DFT results

| Crystal | Space group | Case | Functional | Remark | Transition level above valence band (+2/+1) [eV] | Transition level below conduction band (+2/+1) [eV] | Transition level above valence band (+1/0) [eV] | Transition level below conduction band (+1/0) [eV] |
|---|---|---|---|---|---|---|---|---|
| magnesium silicon phosphide | No. 33 | silicon on the magnesium site (Si(Mg)) | HSE06 hybrid DFT | further charges may be stable | 1.31 | 1.23 | 1.59 | 0.96 |